Al1 Ga3 Se4 Te2 [Cm, No. 8] by DFT-r2SCAN -> formation enthalpy -0.64 eV per atom